First-principles data

HSE06 run on SrAlB2O6 in R-3 finished: mean atomic volume = 11.0 Å³ per atom
PBEsol run on rhombohedral CdHg4Zn3Se8 in R3m, rhombohedral finished: formation energy per atom = -0.40 eV/atom
PET-OMAD-S+D3(BJ) (machine-learned potential) run on rhombohedral CsNaLiP in R3m, rhombohedral finished: elastic stiffness constant C11 = 46.01 GPa, elastic stiffness constant C12 = 6.43 GPa, elastic stiffness constant C13 = 5.47 GPa, elastic stiffness constant C33 = 29.56 GPa, elastic stiffness constant C44 = -1.38 GPa
HSE06 run on HfSe2 in P21/c (remark: doubtful: it includes the strain energy of another functional's geometry) finished: formation energy per atom = -1.38 eV/atom
HSE06 run on tetragonal Ti2VC3 in P4/mmm, tetragonal finished: average DOS within approximately ±0.4 eV of the Fermi level = 0.252 states/eV per atom
r2SCAN run on tetragonal LiLa2AgO2Se2 in P-4m2, tetragonal finished: density = 6.175 g cm⁻³, average nearest-neighbor distance = 2.528 Å, lattice parameter along the a axis = 4.120 Å, unit cell dimension c = 9.232 Å, average distance from the Ag site to its 4 nearest neighbors = 2.669 Å
PET-OMat-S (machine-learned potential) run on Ca2Ni in I4/mcm finished: bulk modulus = 35 GPa
PBEsol run on hexagonal NbRuAl in P-6m2, hexagonal finished: calculated Eg = 0.00 eV
PBEsol run on antiperovskite Mg3NBi (remark: doubtful) finished: static dielectric constant ε0 = 30.7
HSE06 run on SrCuIn3 in I4mm finished: average DOS within approximately ±0.2 eV of the Fermi level = 0.347 states/eV per atom
BLYP run on tetragonal Ti3Fe2In in P4/mmm, tetragonal finished: calculated Eg = 0.00 eV
PBEsol run on tetragonal KCaAs in P4/nmm, tetragonal finished: formation energy per atom = -0.84 eV/atom